Calculated properties

We ran r2SCAN on Be₂Pt₂Mg (No. 127) and found that its modulus of rigidity is 81 GPa and its tensile modulus is 209 GPa. When Zr₄LiN₅ (No. 87) is calculated with r2SCAN, the minimum plasma frequency over polarization directions is 4.34 eV, the intermediate principal plasma energy normalized to the largest is 0.71, the solar absorptance of a flat surface is 48 %, the visible light transmission (VLT) at 200 nm film thickness is 2 %, the −Re(ε)/Im(ε) at a wavelength of 555 nm is 0.00 and the reflectivity R(λ = 555 nm) is 12 %. When a (0 0 1) slab of Zr₂Se₂S (No. 70) is calculated with r2SCAN, the work function Φ is 4.31 eV. We ran r2SCAN on BeAlAsTe (R3m) and found that its V/N is 22.8 A^3/atom. When GeSb2I2 (R-3m) is calculated with HSE06, the HSE06 Fermi surface complexity factor for electrons is 6.7, the HSE06 electron effective mass along the lightest direction is 0.23 m_e, the maximum eigenvalue of the electron effective mass tensor at the HSE06 level is 0.26 m_e, the smallest HSE06 direct gap between the first and second conduction bands near the band edge is 0.46 eV, the assured n-type complexity factor calculated with the HSE06 hybrid functional is 5.2 and the assured conduction-band density of states effective mass at the HSE06 level is 0.69 m_e. We ran phonons alone in r²SCAN, at 300 K on Ba₂C₁₂HF (No. 187) (spin-orbit: if heavy) and found that its intrinsic (phonon-limited) resistivity ρe-ph at room temperature (r²SCAN plus SOC correction, if any) is 9.98 μΩ·cm and its electron mean free path λ at room temperature (r2SCAN, with any SOC correction) is 19.1 nm. When W₅Nb₄La₄O₂₇ (No. 65) is calculated with r2SCAN, the V/N is 13.7 A^3/atom. We ran r2SCAN on Si₁₃As₉ (No. 10) (temperature: 300) and found that its largest eigenvalue of κ_lat (r2SCAN, phonon BTE, T = 300 K) is 50.07 W/m-K, its average lattice thermal conductivity κL at room temperature without isotope scattering (Boltzmann transport equation, r2SCAN) is 24.22 W/m-K, its 4ph scattering rate Γ_4ph normalised by the total rate for heat-carrying modes at room temperature (BTE with r2SCAN force constants) is 8.0 %, its mean free path above which phonons carry half of the heat at room temperature (Boltzmann transport, r²SCAN) is 199.6 nm, its lattice thermal conductivity κa at room temperature from r2SCAN BTE calculations is 17.73 W/m-K and its lattice thermal conductivity along the b axis at room temperature (BTE, r2SCAN) is 50.07 W/m-K. When AlFe₅S₈ (No. 156) is calculated with r2SCAN, the ωp,min over all directions is 0.06 eV, the intraband plasma frequency maximised over crystal directions is 1.45 eV, the plasma energy along the a direction is 1.45 eV, the b-axis plasma frequency is 1.45 eV, the plasma frequency along the c axis is 0.06 eV and the rms Fermi velocity is 1.31 10⁵ m/s. We ran HSE06 on Ag2CdSiSeS3 (Cm) and found that its calculated smallest direct band-gap energy Eg,dir is 1.99 eV, its calculated band gap with SOC is 1.84 eV, its ρ_calc is 4.74 g/cm3 and its E_hull (compound itself excluded from the hull) is 25 meV/atom. We ran r2SCAN on ScTlO₃ (No. 161) and found that its ε∞ (r2SCAN) is 5.57. We ran r2SCAN on Al₄Ga₂S₉ (No. 36) and found that its bulk modulus B is 20 GPa.